Simulation summary

DFT-r2SCAN run on ZnGeAsP(114) in I2_12_12_1, no. 24 (remark: may be polar) finished: γ_surf = 0.90 J m⁻²
DFT-r2SCAN run on NbNi2B2 in I4/mmm, no. 139 (remark: the magnetic order is undecided) finished: largest atomic magnetic moment = 0.16 μB, magnetization = 0.00 T, modulus of the electron spin polarization P(EF) = 0.00 %, energy by which FM order is favored over the best competing order = -3 meV per magnetic atom
DFT-HSE06 run on CaIn2O4 in Fd-3m, no. 227 finished: computed smallest valence-to-conduction band separation at the same k-point = 3.56 eV [lab value: CaIn2O4 (Pnma): band gap 3.2 eV (powder, approximate, RuO2-loaded photocatalyst)]
DFT-HSE06 run on NiAs-type MgTe, temperature: 300 finished: phonon thermal conductivity along c at 300 K from Boltzmann transport calculations with the HSE06 hybrid functional = 3.28 W/m·K